Computed values

When the (100) surface plane of beryllium zinc selenide (BeZnSe2) (Pmn2_1, #31) (9.5 Å film) is calculated with r²SCAN+rVV10, the electron affinity is 3.27 eV. We ran DFT-HSE06 on the (11-20) surface plane of strontium rhodium arsenide (SrRhAs) (P6_3/mmc, #194) (4.2 Å film) (remark: doubtful: it includes the strain energy of another functional's geometry) and found that its surface energy is 0.91 J/m². When the Va_Pb^× defect (site 2 of 2) in lead zirconium titanium oxide (Pb3Zr2TiO9) (Amm2, #38) (30-atom cell, from the pure elements) is calculated with DFT-r2SCAN, the formation energy is 5.02 eV. When intermetallic HfTi3Sn2 (Amm2, #38) is calculated with PBEsol+DMFT, the calculated band gap is 0.00 eV.